DFT results

Bi₂CN₂O₂ (space group P3̄m1) / PBEsol / hole eff. mass (directional harmonic avg.): 0.976 m_e
CsMg₂Hg₂As₃ (space group Pmmm) / r²SCAN / density ρ: 6.112 g/cm³ / average distance from each atom to its closest neighbor: 2.836 Å / a-axis length: 4.463 Å / unit-cell edge length b: 4.484 Å / c-axis lattice parameter: 10.96 Å / mean distance d_avg of the 8 nearest atoms from the Hg site: 2.965 Å
Sc₄Po₃Te (space group Pm3̄m) / PET-MAD-S 1.6 (machine-learned potential) / v_L (polycrystal): 3.522 km/s / polycrystalline transverse sound velocity: 1.792 km/s / elastic Debye temperature θ_D: 199.1 K
Ir₃Co₂ (space group Cmmm) / PET-OMat-S (machine-learned potential) / volume per atom: 13.2 Å3/atom
Mn3Co4Pb (space group P4/mmm) / r²SCAN (remark: doubtful) / DOS spin polarization near E_F: 14.81 %
Ag4Pt4Bi (space group I4/mmm) / HSE06 / calculated VBM–CBM gap: 0.00 eV
PbSnGePAs (space group P1) / HSE06 / E_form: 0.05 eV/atom
ordered Ba₃Si₀.₅Ge₀.₅O (space group I4̄2m), +3% [110] uniaxial strain / mBEEF / strain energy E_s: 3.867 meV/atom / uniaxial stress (+ tensile, − compressive): 1.422 GPa